Calculations on trigonal SrAl2C2 [P-3m1, no. 164] ((0001) in-plane biaxial strain of +0.8%) with PBEsol yield a calculated minimum direct band gap of 1.329 eV.
With HSE06+D3(BJ), we obtain for monoclinic AuBrCl [P2_1/m, no. 11] a DOS near E_F (about ±0.2 eV) of 0.599 states/eV per atom.
Calculations on tetragonal Hf8CuRuRh2 [I4/mmm, no. 139] with PET-MAD-S 1.6 (machine-learned potential) yield a mean atomic volume of 18.6 Å³ per atom.
Calculations on Ca2MgN6C6O6 [R-3] with PBEsol yield a static ε_r of 11.4.
Calculations on tetragonal Y2PtN2 [I4/mmm, no. 139] with PBEsol (remark: doubtful) yield an ab-plane electron-phonon resistivity at 300 K of 33.06 μΩ cm, a c-axis ρ_e-ph at 300 K of 37.68 μΩ cm, an electron-phonon mass enhancement parameter λ of 0.133 and an electronic MFP λ_e (T = 300 K) of 20.09 nm.
Calculations on Cu3Ni [P63/mmc] with PBEsol yield a mean atomic volume of 11.0 Å³ per atom.
With PET-OMat-S (machine-learned potential), we obtain for cubic MgZnSi [F-43m, no. 216] a mean atomic volume of 19.0 Å³ per atom.
Calculations on tetragonal WRuIr2 [I-4m2, no. 119] with HSE06 (remark: without LO-TO splitting) yield a highest-frequency Γ mode without LO–TO splitting of 187 cm-1.
With r²SCAN+D3(BJ), we obtain for 3R-WSe2 [R3m] (-0.5% biaxial strain in the (0001) plane) an elastic strain energy of 0.816 meV/atom and a mean in-plane stress (negative in compression) of -1.220 GPa.
With PBEsol, we obtain for orthorhombic Cr4Pd [Fmmm, no. 69] (keeping the V4Pd lattice) (remark: without LO-TO splitting) a highest-frequency Γ mode without LO–TO splitting of 255 cm-1.
With PBEsol, we obtain for monoclinic ordered In0.25Al0.75As0.25Sb0.75 [Cm, no. 8] (+3% (001) biaxial strain, out-of-plane dimension fixed) a lowest Γ-point phonon frequency excluding acoustic modes (imaginary reported as negative) of 42.13 cm-1.
With r²SCAN+D4, we obtain for orthorhombic MgZnSiO4 [Cmc2_1, no. 36] (remark: doubtful: the cell and its end members may not have kept one structure) an alloy formation enthalpy from the Cmc21 parent compounds Mg2SiO4 and Zn2SiO4 of 1.285 meV/atom.